compound & symmetry & system & theory & a_iso(¹⁴N) [MHz] & ¹⁴N anisotropic hyperfine constant b (A∥ = a + 2b) [MHz] & ¹⁴N quadrupole coupling constant e²qQ/h [MHz] & local spin population from Voronoi analysis [electrons] \\
\hline
wurtzite aluminum nitride & P6_3mc & (Si_Al–Zn_Al) defect complex, charge +1, spin 1/2, about C1 symmetry, nucleus: N with 3 Al at 1.90 to 1.91 Å and 1 Zn at 2.22 Å, with the most spin & PBEsol on HSE06 geometries & 11.0 & 19.4 & 3.74 & 0.410 \\